DFT results

* Rb$_2$Na$_2$TiTe$_4$ (space group C222): PBEsol calculated smallest direct gap 1.153 eV
* Al$_3$Y$_2$GaN$_6$ (space group P$\bar{6}$m2): HSE06 calculated smallest direct gap 2.568 eV, hole mass (harmonic mean over directions) 1.355 m_e
* KAgZrF6 (space group P312): PBEsol calculated smallest direct gap 3.334 eV
* Ga$_2$Al$_3$P$_2$Sb$_3$ (space group R3m): PBEsol calculated smallest direct gap 0.334 eV
* InGa$_2$BP$_4$ (space group R3m): HISS calculated smallest direct gap 1.270 eV
* K$_2$Al$_2$P$_2$S (space group C2/m): HSE06 calculated smallest direct gap 3.064 eV
* CsLi$_2$SbBr$_6$ (space group R$\bar{3}$): LDA calculated smallest direct gap 2.867 eV
* K$_2$Bi$_2$O$_2$SSe (space group P4mm): rev-vdW-DF2 calculated smallest direct gap 1.024 eV
* LuInSe$_2$ (space group R3m): HISS calculated smallest direct gap 2.490 eV
* Rb$_2$K$_3$AgO$_2$Te (space group Pmm2), biaxial ε$_∥$ = +3%, (100) plane: DD-RSH-CAM calculated smallest direct gap 3.637 eV
* CdZn$_5$Te$_6$ (space group R3m): optB86b-vdW calculated smallest direct gap 0.802 eV
* SrGa$_4$Se$_7$ (space group C2/c): HSE06 calculated smallest direct gap 1.834 eV